Computed values

Crystal; Space group; Case; Method; Remark; E_vac − E_VBM [eV]; experiment
CdHgZnTe3(010) surface; Imm2, No. 44; 9.0 Å film; HSE06; -; 5.52; -
Bi2Te3; R-3m, No. 166; sheet, 2 layers; r²SCAN+D3(BJ); -; 5.11; Bi2Te3 (R-3m): ionisation energy = 5.3 eV (photoemission threshold)
Al3PAs2(11-20) surface; P3m1, No. 156; 4.0 Å film; r²SCAN; -; 6.03; -
BN; P-6m2, No. 187; sheet, 3 layers; LDA; -; 6.04; -
Ca3NAs(001) surface; Pnma, No. 62; 13.3 Å film; HSE06; -; 2.36; -
Li2BiNbO6; R-3; (11-20) surface, 5.1 Å film; LDA; -; 7.04; -
Cd2ZnSeTe2(010) surface; Imm2, No. 44; 10.9 Å film; LDA; -; 5.31; -
ZrTiN2Cl2; P2/m, No. 10; sheet, 1 layer; HSEsol; -; 7.41; -
GeBiSbSe4; -; sheet; revPBE; doubtful; 5.38; -
CrF2(001) surface; P21/c, No. 14; 11.8 Å film; HSE06; -; 4.89; -
CrSiTe3; R-3, No. 148; sheet, 2 layers; PBE; -; 4.91; -
ordered In0.8Al0.2P(11-20) surface; R3m, No. 160; 8.2 Å film; PBEsol; -; 5.35; -